## OSe5Sr2Zr2 in Amm2, orthorhombic
r²SCAN results
calculated band gap: 0.62 eV